Calculated properties

AlN(0001) with 75% of the top-layer Al atoms terminated by OH and 25% by H2O, etch step *Al + *OH + HCl(g) → *Al-Cl + H2O(g) (HCl turning OH into H2O), 1.00 nm² cell / r2SCAN+rVV10 (remark: other bonds change too; the polar slab has an unscreened field; the saddle covers only a later part of the step; the saddle may be that of another motion; the surface is metastable, as it has a lower form) / Al-Cl distance at the transition state (a bond that the reaction forms) 3.79 Å / O-H distance at the transition state (a bond that the reaction forms) 1.04 Å / chlorine–hydrogen separation in the transition state for the bond that breaks 1.80 angstrom / oxygen–aluminum separation in the transition state for the bond that breaks 1.82 angstrom